First-principles data

Crystal  Space group  System  Functional  Remark  Result
ordered LaCuAl0.5Ga2.5  #38  -2.4% uniaxial strain along [001]  PET-OMat-S (machine-learned potential)  -  volume 19.4 Å³ per atom
SnPSe  Pnna  -1% biaxial strain in the (001) plane  r2SCAN+rVV10  -  electron effective mass 0.61 electron masses
Au5 Mo1  #65  -  GGA-PBEsol  not the ground state  volume 16.8 Å³ per atom
ordered Al0.5Ga0.5NbO4  #8  -  DFT-LDA  -  calculated band gap 3.47 eV
Pt3AuSb8  R-3  -  r²SCAN  -  lattice constant a 9.272 Å; lattice constant c 11.37 Å; density 10.34 g/cm³; mean distance to the nearest neighbour 2.700 Å
As1 La3 S1  #11  -  PET-MAD-S 1.6 (machine-learned potential)  -  bulk modulus 57 GPa
Mn1 Ni4 Pd2 Pt1  #123  -  DFT-LDA  -  volume 12.0 Å³ per atom
Co1 Ge1 V1  #131  -  PET-OMat-S (machine-learned potential)  -  volume 14.2 Å³ per atom
Rb4PtAs2  R-3m  at 4.5 GPa  r²SCAN  -  calculated band gap 0.00 eV
F1 Hg1  #216  -  HSE06+D3(BJ)  -  calculated band gap 0.00 eV
Co1 Ni4 Sr1  #187  -  PET-OMat-S (machine-learned potential)  -  bulk modulus 108 GPa
Mn3 Nb2 Ti1  #123  +3.6% uniaxial strain along [001]  r²SCAN  -  density of states within about 0.2 eV of the Fermi level 0.526 states/eV per atom; spin polarisation near the Fermi level -45.73 %; largest spin moment on one atom 0.788 μB; uniaxial stress, positive in tension 10.84 GPa